Within HISS, V_O in a-In-Hf-O (In:Hf = 5:1) (over 20 sampled electron-trap-capable sites, E_C − E_F = 0 eV) (remark: a learned potential made the glass; not checked against measurements) is found to have a percentage of sites whose stable charge state is +2 of 65 % and a percentage of sites whose stable charge state is 0 of 35 %. Within HSE06, amorphous SnO2 with an O vacancy (over 24 sampled electron-trap-capable sites, E_C − E_F = 0 eV) (remark: a learned potential made the glass; not checked against measurements) is found to have a percentage of sites whose stable charge state is +2 of 92 % and a percentage of sites whose stable charge state is 0 of 8 %.